DFT results

* As vacancy near the heterointerface of In0.5Ga0.5P grown pseudomorphically on GaAs(001), 7.7 Å from interface 1 on the GaAs side, site with 4 Ga neighbors: r2SCAN (remark: one site in one model; the same calculation in HSE06 missed its lab check) effective correlation energy U (negative for negative-U behavior), charge state +2 -0.24 eV, effective correlation energy U (negative for negative-U behavior), charge state +1 0.89 eV, effective correlation energy U (negative for negative-U behavior), charge state 0 -0.06 eV
* self-trapped holes (a peroxide at charge +2) in amorphous In-Ga-Zn oxide (In:Ga:Zn = 2:3:1), on atoms within a few Å of an O site at the top of the valence band, originally bonded to Ga at 1.90 Å, Zn at 1.96 Å, In at 2.09 Å: HISS (remark: a learned potential made the glass; not checked against measurements, and a related check on crystals missed; a single hole may be bound too weakly; one site in one model) effective U of the defect -0.92 eV
* near-interface N_O in an a-HfO2/a-SiO2 stack, interface 1, depth 1.3 Å into a-HfO2, 3 hafnium neighbors: r2SCAN (remark: one site in one model; includes a wider rearrangement of the stack; not converged with the cell's size; an unsure charge correction; the same calculation in HSE06 missed its lab check) effective correlation energy U (negative for negative-U behavior), charge state +2 1.17 eV
* O vacancy near the interface of nitrided SiO2 on 4H-SiC(11-20), interface 1, depth 5.3 Å into a-SiO2, 2 silicon neighbors: HSE06 (remark: one site in one model; this method missed its lab check) effective correlation energy U (negative for negative-U behavior), charge state +1 -1.01 eV
* In replacing P near the interface between pseudomorphic In0.5Ga0.5As and the InP(001) substrate, 5.2 Å from interface 1 on the InP side, site with 4 In neighbors: HSE06 (remark: one site in one model; not converged with the cell's size; this method missed its lab check) effective correlation energy U (negative for negative-U behavior), charge state +1 0.35 eV
* interstitial-type Si defect near the boundary of a SiO2 layer on Si3N4, d = 6.6 Å from interface 2 into the a-Si3N4, bonded to 4 N (charge +4), bonded to 1 H, 2 N and 1 Si (charge -2): HSE06 (remark: one site in one model; includes a wider rearrangement of the stack; its rebonding leaves an atom further out short of a bond; the defect moves or rebonds away from this site; not converged with the cell's size; its depth differs with its charge; this method missed its lab check) effective correlation energy U (negative for negative-U behavior), charge state 0 1.86 eV
* a Si vacancy near the interface of SiO2 on Si(111), 4.0 Å into the Si from interface 1, at a site bonded to 4 Si: r2SCAN (remark: one site in one model; a nearby site is lower; a lower state of another sort isn't counted; the same calculation in HSE06 missed its lab check) effective correlation energy U (negative for negative-U behavior), charge state +1 0.38 eV, effective correlation energy U (negative for negative-U behavior), charge state 0 0.81 eV, effective correlation energy U (negative for negative-U behavior), charge state -1 0.38 eV
* Cu on In's site near the interface of amorphous HfO2 on amorphous In3GaZn2O8, 0.6 Å into the amorphous In3GaZn2O8 from interface 2, at a site bonded to 6 O: HSE06 (remark: one site in one model; includes a wider rearrangement of the stack; involves a charge at which the stack's own anions bond to each other; not converged with the cell's size) effective correlation energy U (negative for negative-U behavior), charge state 0 0.07 eV
* Si-site vacancy close to the SiO2/Si0.5Ge0.5(001) interface with relaxed Si0.5Ge0.5, 8.9 Å into Si0.5Ge0.5 from interface no. 2, site having 2 Ge and 2 Si atoms as bonding partners: r2SCAN (remark: one site in one model; the same calculation in HSE06 missed its lab check) effective correlation energy U (negative for negative-U behavior), charge state +1 0.32 eV
* interstitial O near the interface of amorphous La2O3 on amorphous SiO2, 1.8 Å into the amorphous La2O3 from interface 1, bonded to 4 La at charge +2, bonded to 4 La at charge -2: HSE06 (remark: one site in one model; includes a wider rearrangement of the stack; the defect moves or rebonds away from this site; not converged with the cell's size; this method missed its lab check) effective correlation energy U (negative for negative-U behavior), charge state 0 1.64 eV, effective correlation energy U (negative for negative-U behavior), charge state -1 -1.35 eV
* an As vacancy near the interface of HfO2 on In-terminated InAs(001), 5.0 Å into the InAs from interface 1, the upper cation-terminated (001) face of InAs against HfO2, at a site bonded to 4 In: r2SCAN (remark: one site in one model; the defect moves or rebonds away from this site; not converged with the cell's size; the same calculation in HSE06 missed its lab check) effective correlation energy U (negative for negative-U behavior), charge state -2 0.02 eV, effective correlation energy U (negative for negative-U behavior), charge state -3 0.64 eV
* interstitial H near the interface of pseudomorphic Si on Si0.75Ge0.25(001), 4.1 Å into the Si from interface 1, bonded to 2 Si at charge +1, bonded to 1 Si at charge -1: TASK (remark: one site in one model; the same calculation in HSE06 missed its lab check) effective correlation energy U (negative for negative-U behavior), charge state 0 -0.09 eV